First-principles data

When CsAgCaCl4 (P21/m) is calculated with r2SCAN+rVV10, the b-axis hole mass mh,b is 1.1 mₑ and the effective hole mass parallel to a is 22 mₑ. We ran r2SCAN+rVV10 on WMoTe3Se (P-6m2) and found that its ab-plane hole mass is 0.57 mₑ. We ran r2SCAN+rVV10 on Y(SH)2Cl (P21/m) and found that its b-axis hole mass mh,b is 0.47 mₑ, its effective hole mass along a direction tilted 4° from the c axis is 2.4 mₑ and its mh* (4° from a*) is 12 mₑ. When C11H11N3O (P-1) is calculated with r2SCAN+rVV10, the effective mass of holes at 4° to the a-axis is 3.6 mₑ and the hole effective mass at 17° from [01−1] is 8.6 mₑ. When C6H6BIO2 (P-1) is calculated with r2SCAN+rVV10, the effective mass of holes at 10° to the a-axis is 2.2 mₑ and the hole effective mass at 11° from the normal to the ac plane is 12 mₑ. We ran r2SCAN+rVV10 on CsBaPSe4 (P21/m) and found that its b-axis hole mass mh,b is 0.40 mₑ and its effective hole mass parallel to a is 2.3 mₑ. We ran r2SCAN+rVV10 on Cs2LiRuI6 (P-3m1) and found that its ab-plane hole mass is 5.0 mₑ and its hole effective mass along [001] is 6.6 mₑ. We ran DFT-r2SCAN on BaPtS3 (P63/mmc) and found that its ab-plane hole mass is 1.1 mₑ and its hole effective mass along [001] is 2.1 mₑ. When Li3MnAsO6 (C2) is calculated with r2SCAN+U, the valence-band hole effective mass at an angle of 12° to the reciprocal axis c* is 6.2 mₑ, the b-axis hole mass mh,b is 8.8 mₑ and the effective mass of holes at 12° to the a-axis is 22 mₑ. We ran r2SCAN+U+rVV10 on CsMnInBr4 (P21/m) and found that its effective mass of holes at 2° to the a-axis is 0.45 mₑ, its valence-band hole effective mass at an angle of 2° to the reciprocal axis c* is 2.1 mₑ and its b-axis hole mass mh,b is 7.8 mₑ. We ran r2SCAN+U on CrPO4 (P-1) and found that its effective hole mass parallel to a is 3.5 mₑ. When Li2Ni3SbO8 (R-3) is calculated with r2SCAN+U, the ab-plane hole mass is 2.0 mₑ and the hole effective mass along [001] is 2.4 mₑ. We ran r2SCAN+rVV10 on Ca4BiAsI2 (P2/m) and found that its b-axis hole mass mh,b is 0.26 mₑ, its valence-band hole effective mass at an angle of 7° to the reciprocal axis c* is 3.2 mₑ and its effective mass of holes at 7° to the a-axis is 5.6 mₑ. We ran DFT-r2SCAN on Ba4Nb2TeO12 (R3m) and found that its ab-plane hole mass is 3.5 mₑ. When AmGeF7 (P21) is calculated with DFT-r2SCAN, the b-axis hole mass mh,b is 39 mₑ. When BaPdO3 (P63cm) is calculated with DFT-r2SCAN, the ab-plane hole mass is 11 mₑ and the hole effective mass along [001] is 1.8 mₑ. When Cs3AcSb2O8 (P-3m1) is calculated with DFT-r2SCAN, the ab-plane hole mass is 8.0 mₑ and the hole effective mass along [001] is 7.5 mₑ. When Li5MnCl8 (Cmmm) is calculated with r2SCAN+U, the effective hole mass parallel to a is 11 mₑ. When Na3PaPu3Se8 (R-3m) is calculated with r2SCAN+rVV10, the ab-plane hole mass is 30 mₑ. When Ca2(OH)2BrCl (P3m1) is calculated with DFT-r2SCAN, the ab-plane hole mass is 1.4 mₑ. When BaTa2O3(PO4)2 (R-3m) is calculated with DFT-r2SCAN, the ab-plane hole mass is 2.0 mₑ and the hole effective mass along [001] is 2.2 mₑ. We ran DFT-r2SCAN on Rb2Co2PdS4 (C2/m) and found that its effective hole mass along a direction tilted 3° from the c axis is 5.7 mₑ and its mh* (3° from a*) is 43 mₑ. We ran r2SCAN+rVV10 on USnF6 (P2/c) and found that its effective hole mass along a direction tilted 5° from the c axis is 8.1 mₑ and its mh* (5° from a*) is 25 mₑ. When AcZnTaO5 (C2/c) is calculated with DFT-r2SCAN, the hole effective mass perpendicular to the bc plane is 0.57 mₑ, the b-axis hole mass mh,b is 1.3 mₑ and the hole effective mass along [001] is 4.2 mₑ. We ran r2SCAN+rVV10 on SrMgSbBr (R-3m) and found that its ab-plane hole mass is 0.68 mₑ and its hole effective mass along [001] is 44 mₑ. When Cs2K3NaCl6 (C2/m) is calculated with r2SCAN+rVV10, the b-axis hole mass mh,b is 11 mₑ, the valence-band hole effective mass at an angle of 18° to the reciprocal axis c* is 13 mₑ and the effective mass of holes at 18° to the a-axis is 18 mₑ. When K2AgCdCl5 (Cmc21) is calculated with r2SCAN+rVV10, the hole effective mass along [001] is 2.4 mₑ and the effective hole mass parallel to a is 2.8 mₑ. We ran DFT-r2SCAN on RaReF6 (R-3m) and found that its ab-plane hole mass is 36 mₑ and its hole effective mass along [001] is 34 mₑ. We ran DFT-r2SCAN on CsK2HgF6 (P21/c) and found that its b-axis hole mass mh,b is 26 mₑ. When NiSeO3 (Pnma) is calculated with r2SCAN+U, the effective hole mass parallel to a is 2.3 mₑ, the hole effective mass along [001] is 3.2 mₑ and the b-axis hole mass mh,b is 6.8 mₑ. We ran r2SCAN+rVV10 on K3LaPr2Te6 (C2/m) and found that its b-axis hole mass mh,b is 0.48 mₑ, its effective hole mass parallel to a is 0.48 mₑ and its hole effective mass perpendicular to the ab plane is 2.1 mₑ. When Sr5PbO6 (C2/m) is calculated with DFT-r2SCAN, the hole effective mass at 2° from [10−1] is 0.98 mₑ, the hole effective mass at 2° from [101] is 7.8 mₑ and the b-axis hole mass mh,b is 19 mₑ.